DFT results

Sn2Si11C (space group Imm2, No. 44) by DFT-LDA (remark: doubtful: it includes the strain energy of another functional's geometry) => enthalpy of formation 0.24 eV atom⁻¹
Na6HgSn2 (space group C2/m) by MACE-MPA-0 (machine-learned potential) (remark: doubtful: it relaxed to a cell whose proportions differ from the given one's by over 8%) => enthalpy of formation -0.20 eV atom⁻¹
Sn8S3Se4Te (space group P4/mmm) by DFT (PBEsol) => enthalpy of formation -0.41 eV atom⁻¹
CuCd2InSe4 (space group Cm, No. 8) by rSCAN (remark: doubtful: it includes the strain energy of another functional's geometry) => enthalpy of formation -0.62 eV atom⁻¹
Ba4SbI5 (space group Immm, No. 71) by PET-OMAD-S (machine-learned potential) => enthalpy of formation -1.74 eV atom⁻¹
chromium gallium carbide MAX phase by DFT (PBEsol) => enthalpy of formation -0.21 eV atom⁻¹
Hf2Co (space group I4/mcm) by SevenNet-0 (machine-learned potential) => enthalpy of formation -0.34 eV atom⁻¹
ReMo3S2Se4Te2 (space group P3m1, No. 156) by GAM (remark: doubtful: it includes the strain energy of another functional's geometry) => enthalpy of formation -0.11 eV atom⁻¹
cubic double perovskite PSN by DFT (PBEsol) => enthalpy of formation -2.38 eV atom⁻¹
Mn3MoO6 (space group R-3, No. 148) by r2SCAN+rVV10 => enthalpy of formation -2.11 eV atom⁻¹
MnRu (space group Imma, No. 74) by DFT (PBEsol) => enthalpy of formation 0.17 eV atom⁻¹
InRhF6 (space group R-3) by DFT-LDA => enthalpy of formation -2.25 eV atom⁻¹
Mg3CdO4 (space group Cmmm, No. 65) by DFT (PBEsol) => enthalpy of formation -2.28 eV atom⁻¹
cupric sulfide (space group P6_3mc, No. 186) by HSE06 hybrid DFT (remark: doubtful: it includes the strain energy of another functional's geometry) => enthalpy of formation -0.07 eV atom⁻¹; vs experimental value: CuS (P63/mmc): formation enthalpy = -53.14 kJ/mol (298 K)
La5CSe4 (space group I4, No. 79) by HSE06 hybrid DFT => enthalpy of formation -1.80 eV atom⁻¹
HfPd2Cu (space group I4/mmm, No. 139) by PET-MAD-S 1.6 (machine-learned potential) => enthalpy of formation -0.65 eV atom⁻¹
GeAs2S2Te2 (space group Imm2, No. 44) by DFT (PBEsol) => enthalpy of formation 0.01 eV atom⁻¹
Ti4Te5S (space group C2/m, No. 12) by PET-MAD-S 1.6 (machine-learned potential) => enthalpy of formation -0.95 eV atom⁻¹
Zr3S5Se (space group P3m1, No. 156) by rev-vdW-DF2 => enthalpy of formation -1.47 eV atom⁻¹
ZnIrCl6 (space group R-3, No. 148) by DFT (PBEsol) => enthalpy of formation -0.69 eV atom⁻¹
LaZrPt2Ge2 (space group P-3m1, No. 164) by MACE-MPA-0 (machine-learned potential) => enthalpy of formation -1.03 eV atom⁻¹
Ba2PbTe3 (space group P-3m1, No. 164) by rSCAN (remark: doubtful: it includes the strain energy of another functional's geometry) => enthalpy of formation -1.51 eV atom⁻¹
Sc3GeN (space group Pm-3m) by DFT (PBEsol) => enthalpy of formation -1.30 eV atom⁻¹
Y2Sc3Ga2N7 (space group I4mm) by r2SCAN meta-GGA => enthalpy of formation -1.46 eV atom⁻¹